amorphous InGaZnO4 with 6.9 OH per nm², reaction O-TiCl3* + H2O → O-TiCl2(OH)* + HCl (co-reactant's ligand exchange; following O-H* + TiCl4 → O-TiCl3* + HCl; the grafted Ti is bonded to one O and one OH of the surface), 1.16 nm² cell by HSE06-D3(BJ)//r²SCAN+rVV10 (remark: r2SCAN+rVV10 missed its lab check on barriers; one patch of a glass that a learned potential made) => ΔE‡ (from the adsorbed state) 0.60 eV, apparent barrier referenced to separated reactants -0.10 eV, barrier for the back reaction of the adsorbed products 0.21 eV, Ea,overall incl. desorption (largest energy increase from any state to a later one) 0.78 eV
Cl-passivated Ge(001)-(2×1), reaction H(g) + Cl* → HCl(g) (abstraction by a radical) at a surface Ge atom, 2.56 nm² surface cell by HSE06-D3(BJ)//r²SCAN+rVV10 (remark: r2SCAN+rVV10 missed its lab check on barriers) => ΔE‡ (from the adsorbed state) 0.14 eV, apparent barrier referenced to separated reactants 0.12 eV, barrier for the back reaction of the adsorbed products 1.26 eV, Ea,overall incl. desorption (largest energy increase from any state to a later one) 0.28 eV
Si(100)-2×1 with the dangling bond of every dimer atom saturated by one H, etch step (*Si)2(*SiH)CH + HCl(g) → (*Si)(*SiH)CH2 + *SiCl (HCl breaking the C-Si back bond; C in place of the reacting Si atom), 1.18 nm² surface cell by HSE06-D3(BJ)//r²SCAN+rVV10 (remark: r2SCAN+rVV10 missed its lab check on barriers) => barrier height ΔE‡ above the adsorbed pre-reaction complex 1.35 eV, ΔE‡ measured from the separated reactants 1.08 eV, reverse barrier height 1.46 eV, largest energy rise from any state to a later one on the reaction profile (overall barrier) 1.35 eV
otherwise H-terminated 4H-SiC(0001̄), reaction CH3Cl(g) → CH3* + Cl* (dissociative adsorption) at two neighbouring top atoms (bare C and bare C), 0.98 nm² surface cell by rev-vdW-DF2//r²SCAN+rVV10 (remark: r2SCAN+rVV10 missed its lab check on barriers; a higher saddle may lie on the way; a spin crossing wasn't calculated) => ΔE‡ (from the adsorbed state) 0.78 eV, apparent barrier referenced to separated reactants 0.50 eV, activation energy of the reverse reaction 4.15 eV, maximum uphill energy along the reaction pathway, from any state to any later one 0.78 eV